[ωB97M-V//ωB97X-D3(BJ)] gaseous NbOCl, name: chlorooxoniobium: Nb-centred 5s character of the orbital holding the additional electron in the structurally relaxed anion = 49 %, Nb-centred 4d character of the orbital holding the additional electron in the structurally relaxed anion = 29 %, O-centred 2p character of the orbital holding the additional electron in the structurally relaxed anion = 5 %, fraction of the relaxed anion's excess-electron orbital outside the occupied free-atom shells = 14 %, root-mean-square orbital radius r_rms of the excess electron (relaxed anion) = 2.0 Å
[ωB97M-V//ωB97X-D3(BJ)] gaseous Nb(NtBu), name: (tert-butylimido)niobium: Nb-centred 5s character of the orbital holding the additional electron in the structurally relaxed anion = 85 %, fraction of the relaxed anion's excess-electron orbital outside the occupied free-atom shells = 10 %, root-mean-square orbital radius r_rms of the excess electron (relaxed anion) = 2.6 Å